We ran OFR2 on TaMo3 (Fm-3m) and found that its density of states within about 0.4 eV of the Fermi level is 0.506 states/eV per atom.

We ran TM on Ti2Pb (Cmcm) and found that its density of states within about 0.4 eV of the Fermi level is 1.139 states/eV per atom.

We ran r²SCAN+rVV10 on NbWS4 (R-3m) (superlattice with 1/1 periodicity) and found that its density of states within about 0.4 eV of the Fermi level is 0.428 states/eV per atom.

We ran WC on WPt2Pd2 (C2/m) and found that its density of states within about 0.4 eV of the Fermi level is 0.738 states/eV per atom.

When LaIrAs (I41md) is calculated with MS0, the density of states within about 0.4 eV of the Fermi level is 0.610 states/eV per atom.

When LaV2Si2C (P4/mmm) is calculated with r²SCAN, the density of states within about 0.4 eV of the Fermi level is 0.614 states/eV per atom.

We ran HSE06 on Zr2Ti2IrCu (Pmm2) (2 + 2 superlattice) and found that its density of states within about 0.4 eV of the Fermi level is 0.525 states/eV per atom.

We ran optPBE-vdW on La2Lu2Si2O (I4/mmm) and found that its density of states within about 0.4 eV of the Fermi level is 0.748 states/eV per atom.

When HfMn2P2 (I4/mmm) is calculated with OFR2, the density of states within about 0.4 eV of the Fermi level is 0.710 states/eV per atom.

When GdAl2 (P6/mmm) is calculated with WC, the density of states within about 0.4 eV of the Fermi level is 0.568 states/eV per atom, the spin polarisation near the Fermi level is -33.64 % and the largest spin moment on one atom is 7.010 μB.

When Ni2AlSi2 (P-3m1) is calculated with HSEsol, the density of states within about 0.4 eV of the Fermi level is 0.192 states/eV per atom.

When Ti4WRu3 (P4/mmm) is calculated with PBEsol, the density of states within about 0.4 eV of the Fermi level is 0.539 states/eV per atom, the shear modulus (Hill average) is 101.7 GPa, the Young's modulus (Hill average) is 265.3 GPa, the elastic constant C11 is 388.2 GPa, the elastic constant C12 is 156.8 GPa and the elastic constant C13 is 139.1 GPa.

When PdPbSe (Pca21) is calculated with PBEsol, the density of states within about 0.4 eV of the Fermi level is 0.329 states/eV per atom.

When Co2Ni2In2BiSb (Pm) (superlattice with 1/1 periodicity) is calculated with HSE06, the density of states within about 0.4 eV of the Fermi level is 0.417 states/eV per atom.

When Co2C (dicobalt carbide) (Pnnm) is calculated with HSEsol, the density of states within about 0.4 eV of the Fermi level is 0.496 states/eV per atom.

When Hf2AuAl (I4/mmm) is calculated with LDA, the density of states within about 0.4 eV of the Fermi level is 0.821 states/eV per atom.